Task: estimate the DD-PBE0 on HSE06 geometries result for the complex formed by lutetium on the hafnium site and carbon on the oxygen site (Lu_Hf–C_O) in m-HfO₂ (net charge +2, electron spin 1/2, host O site with 3 bonds to Hf averaging 2.08 Å, symmetry close to C1).
Answer: sum of C atomic spin populations 0.54 electrons, sum of Hf atomic spin populations 0.17 electrons, sum of Lu atomic spin populations 0.00 electrons and sum of O atomic spin populations 0.29 electrons

Task: estimate the r2SCAN+rVV10 result for the band of the Ge-H stretch of GeH bonded to three Ge (2 modes per cell) beside the reacting site before the step Si2H6(g) → Si2H5* + H* (at two bonded surface atoms (bare Ge and bare Ge)) on otherwise hydrogen-terminated Ge(110) surface (A_cell = 1.4 nm²).
Answer: lowest harmonic frequency in the band 2020 cm⁻¹ and highest harmonic frequency in the band 2042 cm⁻¹

Q: What does r2SCAN give for an H on metal at an O vacancy holding one H (charge -1; with two electrons trapped on metals) in amorphous oxide with a metal composition of In:Ga:Zn = 5:1:3 (remark: such values missed their lab check, which had only other elements; a learned potential made the glass; most sites may ionize in a larger cell; most sites are probably less stable than at charge +1)?
A: The avg. absolute ²H QCC (C_Q, 18 sites) is 0.056 MHz, the magnitude of the ²H NQCC C_Q, lowest of 18 sites is 0.035 MHz, the largest absolute ²H quadrupole coupling constant C_Q among 18 sites is 0.086 MHz, the standard deviation (1σ) of the magnitude of the ²H quadrupolar coupling constant C_Q over 18 sites is 0.016 MHz, the average of abs(C_Q) for hydrogen-2 over the 7 sites where it is bound to 1 In and 1 Zn is 0.046 MHz and the average of abs(C_Q) for hydrogen-2 over the 4 sites where it is bound to 2 Zn is 0.067 MHz.

Q: What does ωB97X-D3(BJ) give for the transition state of the gas-phase protolysis Pt(acac)2 + (CH3)3CNH2 → Pt((CH3)3CNH)(acac) + Hacac (singlet path; Hacac: acetylacetone (enol), acac: acetylacetonate)?
A: The imaginary frequency magnitude is 70 cm⁻¹, the Pt···H separation in the additional bonding contact between the reactants is 2.14 Å, the Pt–H Mayer BO (additional inter-reactant bond) is 0.19 and the Hirshfeld partial charge summed over the first reactant's atoms is 0.16 e.

Task: estimate the r2SCAN result for an O atom (bonded to 3 In; 2.27 Å from the defect) at an O vacancy (charge +2; the missing O was bonded to 3 In and 1 Zn; nearest metals Zn at 2.1 Å, In at 2.3 Å, In at 2.4 Å, In at 2.6 Å and Ga at 3.8 Å) in amorphous oxide with a metal composition of In:Ga:Zn = 3:1:1 (remark: not checked against measurements; a learned potential made the glass; without the cell's charged background, about 0.2 eV higher per unit of positive charge; with the core hole its sign may differ).
Answer: O 1s BE shift (initial state only) vs. mean O BE of the defect-free film 0.44 eV and O 1s binding energy shift in the initial-state approximation, relative to the same atom without the defect 0.73 eV

Task: estimate the TASK result for S on O's site near the interface of amorphous HfO2 on monolayer MoS2 (0.9 Å into the amorphous HfO2 from interface 2, at a site bonded to 3 Hf) (remark: one site in one model; a nearby site is lower; a lower state of another sort isn't counted; includes a wider rearrangement of the stack; the same calculation in HSE06 missed its lab check).
Answer: spacing of the (q/q−1) and (q+1/q) charge transition levels, U_eff = ε(q/q−1) − ε(q+1/q), at q = +1 -1.29 eV

Task: estimate the r2SCAN molecular dynamics result for a struck Al lattice atom in cubic AlAs (F4̄3m) (struck atom coordinated to 4 As, 144 atoms per cell, 0 K, momentum transfer along [0.27 -0.77 1], 48° off the direction to a bonded atom, Al lying 3.9 Å downrange at a lateral offset of 1.0 Å).
Answer: peak displacement of the struck atom (6.91 eV recoil) 2.75 Å, peak displacement of the struck atom (8.29 eV recoil) 3.15 Å, peak displacement of the struck atom (9.95 eV recoil) 3.92 Å, peak displacement of the struck atom (10.9 eV recoil) 5.08 Å and peak displacement of the struck atom (11.9 eV recoil) 5.25 Å

Q: What does r2SCAN+rVV10 give for the band of the O-H stretch of weakly hydrogen-bonded OH bonded to Si (one mode per cell) at the reacting site after the step O-HfCl3* + glycol → O-HfCl2(OCH2CH2OH)* + HCl (earlier: HfCl4 binds at O-H and loses Cl as HCl) on α-cristobalite SiO2(101) with 4.9 single silanols per nm² (1.6 nm² cell) (remark: such values missed their lab check in r2SCAN+rVV10; the product may have lower forms)?
A: The ν̃_harm is 3746 cm⁻¹ and the harmonic wavenumber after deuteration (H → D) is 2728 cm⁻¹.

Q: What does harmonic transition-state theory on rev-vdW-DF2 give for the reaction CH3OH* + F* → CH3O* + HF* on Ru(0001) precovered with 11.8 F per nm² (1.02 nm² cell) (remark: this method missed its lab check on clean surfaces' barriers; only an estimate, as no saddle converged)?
A: The log10 of the forward reaction rate per site in s⁻¹ at unit coverages and 200 °C is 2.7, the log10 of the forward reaction rate per site in s⁻¹ at unit coverages and 300 °C is 4.5 and the log10 of the forward reaction rate per site in s⁻¹ at unit coverages and 400 °C is 5.7.

Q: What does PBEsol on r2SCAN geometries give for substitutional Y on the W site in amorphous W₃₆Si₁₄N₅₀ (mean of the per-site values) (remark: not checked against measurements; a learned potential made the glass; only 1 site gave a value; sites were chosen for an easy hop of the host's atom)?
A: The E_bind to an adjacent W vacancy (> 0 for attraction) is 1.20 eV and the activation energy offset from tungsten self-diffusion by vacancy hopping (migration energy difference minus vacancy binding energy) is -0.84 eV.

Task: estimate the DD-RSH-CAM result for O on F's site in α-AlF3 (R-3c) (remark: the carriers may be the host's own; a charge may not be stable; the host's gap may be too wide; this method missed its lab check).
Answer: (1+/2+) charge transition level above the VBM 2.82 eV and (1+/2+) charge transition level below the CBM 12.70 eV

Task: estimate the LAK on r2SCAN geometries result for an O atom (bonded to 1 In, 1 Ga and 1 Zn; 3.98 Å from the defect) at an O vacancy holding one H (charge -1; as H on metal; the missing O was bonded to 1 In and 2 Zn; nearest metals Zn at 1.2 Å, In at 1.8 Å, Zn at 2.0 Å, Zn at 3.2 Å and Zn at 3.3 Å) in amorphous oxide with a metal composition of In:Ga:Zn = 2:1:3 (remark: such values missed their lab check; a learned potential made the glass; it may ionize in a larger cell; metals trap two of the electrons, and in HSE06 such forms are almost never as stable as charge +1).
Answer: ¹⁷O quadrupole coupling constant (C_Q) 4.88 MHz

Task: estimate the LDA + Kubo-Greenwood on PBEsol geometries result for randomly placed Al vacancies in RuAl (Pm-3m) (11.8 per 100 lattice sites, or 24% of the Al sites, begun with parallel moments, atoms at rest, averaged over directions) (remark: relaxed without spin).
Answer: spin-resolved residual resistivity for spin aligned with the starting magnetization 150 μΩ cm and spin-down residual resistivity (spin antiparallel to the initial moments) 150 μΩ cm

Task: estimate the HSE06 on r2SCAN geometries result for a Zn atom (bonded to 4 O at 1.94 to 2.02 Å) (the higher in coupling of 2 such) in amorphous GaZnO_x (Ga/Zn = 1/2) (quenched structure 7, no defects) (remark: such values missed their lab check; a learned potential made the glass).
Answer: ⁶⁷Zn quadrupolar coupling constant C_Q 26.0 MHz

Q: What does r2SCAN give for an O atom (bonded to 1 In and 2 Zn at 1.92 to 2.06 Å) in amorphous oxide with a metal composition of In:Ga:Zn = 2:3:1 (quenched structure 6, no defects) (remark: such values missed their lab check; a learned potential made the glass)?
A: The ¹⁷O quadrupole coupling constant (C_Q) is 3.78 MHz and the electric field gradient asymmetry parameter is 0.52.

Q: What does r2SCAN give for an O atom (bonded to 3 Ga; 3.07 Å from the defect) at an O vacancy (charge +2; the missing O was bonded to 1 In and 2 Ga; nearest metals Ga at 2.1 Å, In at 2.1 Å, Ga at 2.6 Å, Ga at 3.0 Å and In at 3.5 Å) in amorphous In-Ga-Zn oxide (In:Ga:Zn = 1:4:1) (remark: not checked against measurements; a learned potential made the glass; without the cell's charged background, about 0.2 eV higher per unit of positive charge; with the core hole its sign may differ)?
A: The O 1s BE shift (initial state only) vs. mean O BE of the defect-free film is 0.80 eV and the O 1s binding energy shift in the initial-state approximation, relative to the same atom without the defect is 0.40 eV.

Q: What does PBEsol on r2SCAN geometries give for an Zn atom inserted into amorphous Ta₇₅Si₂₅ (inserted into the largest voids, then relaxed, average over sites) (remark: not checked against measurements; a learned potential made the glass)?
A: The solution energy relative to bulk Zn is 1.13 eV.

Task: estimate the RPBE//rev-vdW-DF2 result for formation of cyclo[CCCHCH(O)CH]* and H* from cyclo[CCHCH(O)CHCH]* on the Rh(100) facet.
Answer: barrier height from the adsorbed reactant to the transition state 0.64 eV

Task: estimate the HSE06 result for cadmium on the antimony site (Cd_Sb) in alpha-Sb₂Te₃ (chemical potentials referenced to the elemental phases) (remark: an unsure finite-size correction; not checked against measurements).
Answer: defect formation energy with E_F halfway between the VBM and CBM -0.82 eV, stable charge state q at midgap E_F -1 e and formation energy E_f of the defect with charge -1 for a Fermi level at the top of the valence band -0.58 eV

Q: What does harmonic transition-state theory on optB88-vdW//rev-vdW-DF2 give for the reaction MoOCl4* + B* → MoOCl3* + BCl* on Mo(321) precovered with 16.2 B per nm² (1.11 nm² cell) (remark: the same calculation in rev-vdW-DF2 missed its lab check on clean surfaces' barriers; it may split as it lands; the surface itself rearranges; the search may have missed a lower arrangement of the layer; may be too fast, as any rise to the separated fragments isn't counted)?
A: The log10 of the forward reaction rate per site in s⁻¹ at unit coverages and 200 °C is -1.9, the log10 of the forward reaction rate per site in s⁻¹ at unit coverages and 300 °C is 0.7 and the log10 of the forward reaction rate per site in s⁻¹ at unit coverages and 400 °C is 2.5.

Q: What does HSE06 at r2SCAN's lattice give for the complex formed by titanium on the gallium site and silicon on the gallium site (Ti_Ga–Si_Ga) in monoclinic Ga₂O₃ (charge +1, at a 4-fold site of Ga and a 6-fold site of Ga, Cs symmetry, local vibrational mode: the 3rd highest of 4) (remark: its lab check passed, but had no case like this)?
A: The ν_harm is 869 cm⁻¹.

Q: What does LAK on r2SCAN geometries give for an O atom (neighbours Zn at 1.98 Å (which has 4 O), Zn at 1.99 Å (4 O), Zn at 2.01 Å (4 O), In at 2.18 Å (3 O); 1.54 Å from the defect) at an O vacancy (charge 0; the missing O was bonded to 1 In, 1 Ga and 2 Zn; nearest metals In at 1.6 Å, Ga at 1.9 Å, Zn at 2.1 Å, Zn at 2.1 Å and Zn at 3.5 Å) in amorphous In-Ga-Zn oxide (In:Ga:Zn = 1:3:6) (remark: such values missed their lab check; a learned potential made the glass; the sign means little, as η is near 1)?
A: The ¹⁷O quadrupole coupling constant (C_Q) is 1.78 MHz and the electric field gradient asymmetry parameter is 0.87.

Q: What does HSE06 give for the complex formed by zinc on the gallium site and magnesium on the gallium site (Zn_Ga–Mg_Ga) in wurtzite GaN (P6₃mc) (charge 0, spin 1, about Cs symmetry, nucleus: Mg with 4 N at 2.02 to 2.09 Å, part of the defect, 2.09 Å from the atom with the most spin) (remark: probably depends on the cell's size; the isotropic part lacks core polarization)?
A: The ²⁵Mg Fermi contact term a_iso is 2.79 MHz and the axial component b of the ²⁵Mg hyperfine tensor (A_∥ = A_iso + 2b) is -0.64 MHz.

Q: What does RPBE give for Al diffusion along the Σ13 (431)[-111] symmetric tilt grain boundary in fcc Cu (remark: the same calculation in r2SCAN missed its lab check; may depend on the cell's width)?
A: The activation energy difference relative to bulk diffusion, along the easiest direction is -0.44 eV and the minimum Q_gb plus segregation energy, relative to lattice diffusion is -0.55 eV.